- fluorinated wurtzite ZnO(10-10) with 11.9 F/nm², reaction Zn* + F* + HNMe2(g) → Zn(NMe2)* + HF(g) at a top Zn atom (originally bonded to 4 F and 1 O), 1.34 nm^2 surface supercell: ωB97M-V//r2SCAN+rVV10 (remark: not checked against measurements; the surface is metastable, as it has a lower form) reaction energy for uptake of the ligand -0.11 eV
- CuCl<sub>2</sub>(001) slab, reaction Cu(OCH3)* + Cl* + CH3OH(g) → Cu(OCH3)2* + HCl(g) at a top Cu atom (originally bonded to 4 Cl), 1.67 nm^2 surface supercell: RPBE//r2SCAN+rVV10 (remark: not checked against measurements; a lower magnetic state may exist; a state may be metastable; its electronic state is in doubt) reaction energy for uptake of the ligand 0.44 eV
- NiCl<sub>2</sub>(10-14) slab, reaction Ni* + PEt3(g) → Ni(PEt3)* at a top Ni atom (originally bonded to 5 Cl), 1.44 nm^2 surface supercell: RPBE//r2SCAN+rVV10 (remark: not checked against measurements) reaction energy for uptake of the ligand -0.65 eV
- chlorinated monoclinic HfO2(-111), with 9.2 Cl per nm², reaction Hf(CH3CN)* + CH3CN(g) → Hf(CH3CN)2* at a top Hf atom (originally bonded to 4 O and 3 Cl), 1.31 nm² cell: ωB97M-V//r2SCAN+rVV10 (remark: not checked against measurements; a state may be metastable; includes the strain of a crowded layer; may include a rearrangement of the surface) reaction energy for uptake of the ligand -0.48 eV
- MgCl<sub>2</sub>(10-14) slab, reaction Mg* + NH3(g) → Mg(NH3)* at a top Mg atom (originally bonded to 5 Cl), 1.56 nm^2 surface supercell: HSE06-D3(BJ)//r2SCAN+rVV10 (remark: not checked against measurements) reaction energy for uptake of the ligand -1.12 eV
- alpha-AlF<sub>3</sub> (01-12) slab with one surplus AlF<sub>3</sub> formula unit on the surface, reaction Al* + F* + HCl(g) → AlCl* + HF(g) at the added Al atom (originally bonded to 5 F), 1.92 nm^2 surface supercell: HSE06-D3(BJ)//r2SCAN+rVV10 (remark: not checked against measurements) reaction energy for uptake of the ligand 0.22 eV
- β-ZrF4(100), reaction ZrH2* + F* + SiH4(g) → ZrH3* + SiH3F(g) at a top Zr atom (originally bonded to 6 F), 1.54 nm² cell: HSE06-D3(BJ)//r2SCAN+rVV10 (remark: not checked against measurements) reaction energy for uptake of the ligand 0.98 eV
- fluorinated bixbyite Y2O3(111), with 3.1 F per nm², reaction Y* + F* + HCl(g) → YCl* + HF(g) at a top Y atom (originally bonded to 3 O and 3 F), 1.94 nm² cell: r2SCAN+rVV10 (remark: not checked against measurements) reaction energy for uptake of the ligand -0.01 eV
- AgCl(100) slab, reaction Ag(NH3)* + NH3(g) → Ag(NH3)2* at a top Ag atom (originally bonded to 4 Cl), 1.81 nm^2 surface supercell: RPBE//r2SCAN+rVV10 (remark: not checked against measurements; a state is an ion pair, not a neutral adsorbed molecule; a state may be metastable; the whole slab distorted, so it may not be the real surface) reaction energy for uptake of the ligand -0.64 eV
- HfF<sub>4</sub>(100) + 1 HfF<sub>4</sub> unit, reaction Hf* + F* + Hacac(g) → Hf(acac)* + HF(g) at the added Hf atom (originally bonded to 6 F), 1.52 nm^2 surface supercell: RPBE//r2SCAN+rVV10 (remark: not checked against measurements) reaction energy for uptake of the ligand -0.51 eV
- amorphous Al2O3 with 7.2 F per nm², reaction Al(CH3)2* + F* + Al(CH3)3(g) → Al(CH3)3* + AlF(CH3)2(g) at a top Al atom (originally bonded to 2 O and 2 F), 1.11 nm² cell: rev-vdW-DF2//r2SCAN+rVV10 (remark: not checked against measurements; a state may be metastable; one patch of a glass that a learned potential made; the surface is metastable, as it has a lower form) reaction energy for uptake of the ligand 1.13 eV
- ZnF<sub>2</sub>(110) slab, reaction Zn* + F* + Si(CH3)3(OCH3)(g) → Zn(OCH3)* + SiF(CH3)3(g) at a top Zn atom (originally bonded to 5 F), 1.65 nm^2 surface supercell: ωB97M-V//r2SCAN+rVV10 (remark: not checked against measurements) reaction energy for uptake of the ligand -0.52 eV
- LaF3(0001), reaction La(CH3)* + F* + CH4(g) → La(CH3)2* + HF(g) at a top La atom (originally bonded to 9 F), 1.33 nm² cell: HSE06-D3(BJ)//r2SCAN+rVV10 (remark: not checked against measurements) reaction energy for uptake of the ligand 2.90 eV
- clean monoclinic HfO<sub>2</sub>(-111) surface, reaction Hf(acac)3* + Hacac(g) → Hf(acac)4* + H* (on O) at a top Hf atom (originally bonded to 6 O), 1.31 nm^2 surface supercell: r2SCAN+rVV10 (remark: not checked against measurements; a state may be metastable; crowded by its periodic images) reaction energy for uptake of the ligand -0.67 eV
- GaN(0001), with three F for every four top Ga atoms, reaction GaCl2* + F* + HCl(g) → GaCl3* + HF(g) at a top Ga atom (originally bonded to 3 N and 3 F), 1.40 nm^2 surface supercell: RPBE//r2SCAN+rVV10 (remark: not checked against measurements; a state may be metastable; the polar slab has an unscreened field) reaction energy for uptake of the ligand -0.18 eV
- SnF4(001), reaction Sn(CH3)2* + F* + CH4(g) → Sn(CH3)3* + HF(g) at a top Sn atom (originally bonded to 6 F), 1.65 nm² cell: HSE06-D3(BJ)//r2SCAN+rVV10 (remark: not checked against measurements; a state may be metastable) reaction energy for uptake of the ligand 1.59 eV
- InF<sub>3</sub>(01-12) slab, reaction InH* + F* + H2(g) → InH2* + HF(g) at a top In atom (originally bonded to 6 F), 1.17 nm^2 surface supercell: RPBE//r2SCAN+rVV10 (remark: not checked against measurements; a state may be metastable) reaction energy for uptake of the ligand 0.52 eV
- Ru(0001) + adatom, reaction Ru(acac)* + Hacac(g) → Ru(acac)2* + 0.5 H2(g) at the added Ru atom (originally bonded to 3 Ru), 1.57 nm^2 surface supercell: r2SCAN+rVV10 (remark: not checked against measurements; its electronic state is in doubt) reaction energy for uptake of the ligand -2.16 eV
- β-Ga<sub>2</sub>O<sub>3</sub> (010), clean surface, reaction GaCl3(CO)* + CO(g) → GaCl3(CO)2* at a top Ga atom (originally bonded to 3 O), 1.37 nm^2 surface supercell: RPBE//r2SCAN+rVV10 (remark: not checked against measurements; a state may be metastable; the surface is metastable, as it has a lower form) reaction energy for uptake of the ligand 0.15 eV
- five-coordinate site of ScF<sub>3</sub>(100), reaction Sc* + CO(g) → Sc(CO)* at a top Sc atom (originally bonded to 5 F), 1.62 nm^2 surface supercell: rev-vdW-DF2//r2SCAN+rVV10 (remark: not checked against measurements) reaction energy for uptake of the ligand -0.61 eV
- amorphous AlOF, reaction AlCl* + F* + HCl(g) → AlCl2* + HF(g) at a top Al atom (originally bonded to 4 F and 2 O), in a rebuilt form of the surface, 1.39 nm² cell: RPBE//r2SCAN+rVV10 (remark: not checked against measurements; a state may be metastable; one site of one small amorphous model) reaction energy for uptake of the ligand 0.59 eV
- fluorinated rutile SnO<sub>2</sub>(110) slab with 9.3 surface F per nm², reaction Sn(CH3)3* + F* + Al(CH3)3(g) → Sn(CH3)4* + AlF(CH3)2(g) at a top Sn atom (originally bonded to 5 O and 1 F), 1.29 nm^2 surface supercell: HSE06-D3(BJ)//r2SCAN+rVV10 (remark: not checked against measurements; a state may be metastable; sensitive to the slab's thickness; the last uptake includes an O atom's return to its site) reaction energy for uptake of the ligand 0.55 eV
- anatase TiO<sub>2</sub>(101) covered with 10.3 F per nm², reaction Ti(CH3)3* + F* + CH4(g) → Ti(CH3)4* + HF(g) at a top Ti atom (originally bonded to 4 O and 2 F), 1.16 nm^2 surface supercell: RPBE//r2SCAN+rVV10 (remark: not checked against measurements; a state may be metastable) reaction energy for uptake of the ligand 1.89 eV
- Cu(111) + adatom, reaction CuCl* + PMe3(g) → CuCl(PMe3)* at the added Cu atom (originally bonded to 3 Cu), 1.37 nm^2 surface supercell: RPBE//r2SCAN+rVV10 (remark: not checked against measurements) reaction energy for uptake of the ligand -0.96 eV